DFT results

r2SCAN+rVV10 run on wurtzite ZnO, stress-free (remark: not checked against measurements; the wurtzite cell's phonons weren't tested) finished: energy relative to the rock-salt phase = -148.6 meV per formula unit
GGA-PBEsol run on wurtzite MgO with 3 Be for Mg in 16 formula units, lowest arrangement found, stress-free (remark: not checked against measurements; the wurtzite cell's phonons weren't tested) finished: energy relative to the rock-salt phase = 29.4 meV per formula unit